Sc8Si7O24(PO4) in Cm by GGA-PBEsol → shear modulus 69 GPa, Young modulus 181 GPa
tetragonal Cu16Fe7InSn8Se32 in I-42m by r²SCAN → shear modulus 24 GPa, Young modulus 63 GPa
TmAlO3 in Pnma by r²SCAN → shear modulus 131 GPa, Young modulus 328 GPa
tetragonal In2GeTe in I-42d by GGA-PBEsol → shear modulus 19 GPa, Young modulus 49 GPa